Calculated properties

| compound | theory | remark | interfacial spacing [Å] |
|---|---|---|---|
| monolayer GeSe on Mo(111) | r2SCAN+rVV10 | the sheet didn't stay whole | 1.077 |